1. Ca2Pd4SnSb3 (P-4m2): r2SCAN meta-GGA states at the Fermi level per eV per atom of its element (Ca 3d) 0.34, states at the Fermi level per eV per atom of its element (Pd 4d) 0.33, states at the Fermi level per eV per atom of its element (Sn 5s) 0.16, states at the Fermi level per eV per atom of its element (Sn 5p) 0.41, states at the Fermi level per eV per atom of its element (Sb 5s) 0.060, states at the Fermi level per eV per atom of its element (Sb 5p) 0.59
2. La4GeN2 (Cmcm): r2SCAN meta-GGA states at the Fermi level per eV per atom of its element (La 5d) 0.71, states at the Fermi level per eV per atom of its element (La 4f) 0.075, states at the Fermi level per eV per atom of its element (Ge 4s) 0.009, states at the Fermi level per eV per atom of its element (Ge 4p) 0.15, states at the Fermi level per eV per atom of its element (N 2p) 0.072
3. Y2ZrInN (P4/mmm): r2SCAN meta-GGA states at the Fermi level per eV per atom of its element (Y 4d) 0.50, states at the Fermi level per eV per atom of its element (Zr 4d) 0.72, states at the Fermi level per eV per atom of its element (In 5s) 0.005, states at the Fermi level per eV per atom of its element (In 5p) 0.050, states at the Fermi level per eV per atom of its element (N 2p) 0.045
4. PtAuZn6 (R-3m): r2SCAN meta-GGA states at the Fermi level per eV per atom of its element (Pt 5d) 0.18, states at the Fermi level per eV per atom of its element (Au 5d) 0.043, states at the Fermi level per eV per atom of its element (Zn 3d) 0.005
5. Y6MgCo2 (Immm): r2SCAN meta-GGA states at the Fermi level per eV per atom of its element (Y 4d) 1.02, states at the Fermi level per eV per atom of its element (Co 3d) 0.70
6. La2RuIrIn4 (Amm2): r2SCAN meta-GGA states at the Fermi level per eV per atom of its element (La 5d) 0.38, states at the Fermi level per eV per atom of its element (La 4f) 0.055, states at the Fermi level per eV per atom of its element (Ru 4d) 0.53, states at the Fermi level per eV per atom of its element (Ir 5d) 0.25, states at the Fermi level per eV per atom of its element (In 5s) 0.052, states at the Fermi level per eV per atom of its element (In 5p) 0.23
7. Ba2Pd4GaSn (P-3m1): r2SCAN meta-GGA states at the Fermi level per eV per atom of its element (Ba 5d) 0.45, states at the Fermi level per eV per atom of its element (Pd 4d) 0.25, states at the Fermi level per eV per atom of its element (Ga 4s) 0.061, states at the Fermi level per eV per atom of its element (Ga 4p) 0.62, states at the Fermi level per eV per atom of its element (Sn 5s) 0.041, states at the Fermi level per eV per atom of its element (Sn 5p) 0.83
8. Zr2RhPd (Amm2): r2SCAN meta-GGA states at the Fermi level per eV per atom of its element (Zr 4d) 1.04, states at the Fermi level per eV per atom of its element (Rh 4d) 0.28, states at the Fermi level per eV per atom of its element (Pd 4d) 0.13
9. ZrTe2 (C2/m): r2SCAN+rVV10 states at the Fermi level per eV per atom of its element (Zr 4d) 0.16, states at the Fermi level per eV per atom of its element (Te 5s) 0.001, states at the Fermi level per eV per atom of its element (Te 5p) 0.031
10. In2Ga2Ge (P4/mbm): r2SCAN meta-GGA states at the Fermi level per eV per atom of its element (In 5s) 0.11, states at the Fermi level per eV per atom of its element (In 5p) 0.23, states at the Fermi level per eV per atom of its element (Ga 4s) 0.087, states at the Fermi level per eV per atom of its element (Ga 4p) 0.26, states at the Fermi level per eV per atom of its element (Ge 4s) 0.066, states at the Fermi level per eV per atom of its element (Ge 4p) 0.35
11. CrZn2 (C2/m): r2SCAN meta-GGA states at the Fermi level per eV per atom of its element (Cr 3d) 0.37, states at the Fermi level per eV per atom of its element (Zn 3d) 0.007
12. La2IrCuGe4 (Amm2): r2SCAN meta-GGA states at the Fermi level per eV per atom of its element (La 5d) 0.37, states at the Fermi level per eV per atom of its element (La 4f) 0.078, states at the Fermi level per eV per atom of its element (Ir 5d) 0.35, states at the Fermi level per eV per atom of its element (Cu 3d) 0.12, states at the Fermi level per eV per atom of its element (Ge 4s) 0.038, states at the Fermi level per eV per atom of its element (Ge 4p) 0.24
13. PtAgAu14 (Amm2): r2SCAN meta-GGA states at the Fermi level per eV per atom of its element (Pt 5d) 0.47, states at the Fermi level per eV per atom of its element (Ag 4d) 0.063, states at the Fermi level per eV per atom of its element (Au 5d) 0.11
14. Ni3Pd2Cu (C2/m): r2SCAN meta-GGA states at the Fermi level per eV per atom of its element (Ni 3d) 1.15, states at the Fermi level per eV per atom of its element (Pd 4d) 0.49, states at the Fermi level per eV per atom of its element (Cu 3d) 0.24
15. Y2Pt4P3 (I-4m2): r2SCAN meta-GGA states at the Fermi level per eV per atom of its element (Y 4d) 0.45, states at the Fermi level per eV per atom of its element (Pt 5d) 0.16, states at the Fermi level per eV per atom of its element (P 3p) 0.13
16. ZrGeSi (Cmcm): r2SCAN meta-GGA states at the Fermi level per eV per atom of its element (Zr 4d) 0.34, states at the Fermi level per eV per atom of its element (Ge 4s) 0.052, states at the Fermi level per eV per atom of its element (Ge 4p) 0.11, states at the Fermi level per eV per atom of its element (Si 3p) 0.072
17. PdPtZnIn (F-43m): r2SCAN meta-GGA states at the Fermi level per eV per atom of its element (Pd 4d) 0.26, states at the Fermi level per eV per atom of its element (Pt 5d) 0.29, states at the Fermi level per eV per atom of its element (Zn 3d) 0.008, states at the Fermi level per eV per atom of its element (In 5s) 0.073, states at the Fermi level per eV per atom of its element (In 5p) 0.43
18. TaV2Al4 (I4/mmm): r2SCAN meta-GGA states at the Fermi level per eV per atom of its element (Ta 5d) 1.52, states at the Fermi level per eV per atom of its element (V 3d) 0.83, states at the Fermi level per eV per atom of its element (Al 3p) 0.10
19. Ag3Sn (Cmcm): r2SCAN meta-GGA states at the Fermi level per eV per atom of its element (Ag 4d) 0.046, states at the Fermi level per eV per atom of its element (Sn 5s) 0.059, states at the Fermi level per eV per atom of its element (Sn 5p) 0.53
20. CaRhIn (Pnma): r2SCAN meta-GGA states at the Fermi level per eV per atom of its element (Ca 3d) 0.26, states at the Fermi level per eV per atom of its element (Rh 4d) 0.49, states at the Fermi level per eV per atom of its element (In 5s) 0.065, states at the Fermi level per eV per atom of its element (In 5p) 0.54
21. Sc2Mg5Al (Amm2): r2SCAN meta-GGA states at the Fermi level per eV per atom of its element (Sc 3d) 1.41, states at the Fermi level per eV per atom of its element (Al 3p) 0.29
22. V4MnRh5 (P4/mmm): r2SCAN meta-GGA states at the Fermi level per eV per atom of its element (V 3d) 1.20, states at the Fermi level per eV per atom of its element (Mn 3d) 0.30, states at the Fermi level per eV per atom of its element (Rh 4d) 0.40
23. Th3Pd4 (R-3): r2SCAN meta-GGA states at the Fermi level per eV per atom of its element (Th 6d) 0.90, states at the Fermi level per eV per atom of its element (Th 5f) 0.24, states at the Fermi level per eV per atom of its element (Pd 4d) 0.12
24. gamma-brass Au9In4: r2SCAN meta-GGA states at the Fermi level per eV per atom of its element (Au 5d) 0.038, states at the Fermi level per eV per atom of its element (In 5s) 0.055, states at the Fermi level per eV per atom of its element (In 5p) 0.17
25. Cs2BaV3F12 (C2/m): r2SCAN+U states at the Fermi level per eV per atom of its element (Ba 5d) 0.011, states at the Fermi level per eV per atom of its element (V 3d) 0.98, states at the Fermi level per eV per atom of its element (F 2p) 0.030
26. TaNbPtAu (P4mm): r2SCAN meta-GGA states at the Fermi level per eV per atom of its element (Ta 5d) 1.09, states at the Fermi level per eV per atom of its element (Nb 4d) 2.05, states at the Fermi level per eV per atom of its element (Pt 5d) 0.30, states at the Fermi level per eV per atom of its element (Au 5d) 0.20
27. Cs4Hg3Br10 (I4/mmm): r2SCAN+rVV10 states at the Fermi level per eV per atom of its element (Hg 5d) 0.062, states at the Fermi level per eV per atom of its element (Br 4p) 0.11
28. ZrNb2Al (P4/mmm): r2SCAN meta-GGA states at the Fermi level per eV per atom of its element (Zr 4d) 1.05, states at the Fermi level per eV per atom of its element (Nb 4d) 1.10, states at the Fermi level per eV per atom of its element (Al 3p) 0.37
29. BaMg2AgGe (I4mm): r2SCAN meta-GGA states at the Fermi level per eV per atom of its element (Ba 5d) 0.66, states at the Fermi level per eV per atom of its element (Ag 4d) 0.030, states at the Fermi level per eV per atom of its element (Ge 4s) 0.026, states at the Fermi level per eV per atom of its element (Ge 4p) 0.47
30. BaAg2Sn2 (I4/mmm): r2SCAN meta-GGA states at the Fermi level per eV per atom of its element (Ba 5d) 0.38, states at the Fermi level per eV per atom of its element (Ag 4d) 0.064, states at the Fermi level per eV per atom of its element (Sn 5s) 0.042, states at the Fermi level per eV per atom of its element (Sn 5p) 0.51
31. Pd8Si2Bi (C2/m): r2SCAN meta-GGA states at the Fermi level per eV per atom of its element (Pd 4d) 0.26, states at the Fermi level per eV per atom of its element (Si 3p) 0.37, states at the Fermi level per eV per atom of its element (Bi 6s) 0.078, states at the Fermi level per eV per atom of its element (Bi 6p) 0.47
32. Ca2YRh4Sb3 (P-4m2): r2SCAN meta-GGA states at the Fermi level per eV per atom of its element (Ca 3d) 0.27, states at the Fermi level per eV per atom of its element (Y 4d) 0.45, states at the Fermi level per eV per atom of its element (Rh 4d) 0.43, states at the Fermi level per eV per atom of its element (Sb 5s) 0.028, states at the Fermi level per eV per atom of its element (Sb 5p) 0.34